DFT results

HSEsol run on (110) Pt8Pd surface [I4/mmm], film 17.6 angstroms in thickness (remark: doubtful: it includes the strain energy of another functional's geometry) finished: surface energy = 2.27 J/m²
vdW-DF3-opt2 run on (100) TlHF2 surface [I4/mcm], film 14.6 angstroms in thickness finished: electron affinity = 3.51 eV
DFT-r2SCAN run on MoRu2Ni2 [I4mm], (110) surface, 5.5 Å film finished: mean distance to the nearest neighbour = 2.496 Å, distance between the film's outermost nuclei = 3.853 Å, shortest distance between two atoms = 2.446 Å
DFT-HSE06 run on (110) ordered PdGe0.5Si0.5 surface [P4mm], film 4.8 angstroms in thickness finished: computed band gap = 0.00 eV